Simulation summary

- GdCuO2 (space group R-3m): HSE06 with independent particles, at long wavelengths long-wave birefringence by independent particles on HSE06's bands 0.104, long-wave refractive index by independent particles on HSE06's bands 2.00
- tetragonal Mg4NiPt (space group I422): r²SCAN net moment 0.00 μB/atom
- orthorhombic Ba8Sr2Mg2Ga2OsTa2W3O30 (space group Immm): r2SCAN+U, of the electrons alone, at long wavelengths refractive index 2.537, birefringence 0.741
- rhombohedral SiC2 (space group R-3m): r²SCAN volume 17.8 Å³/atom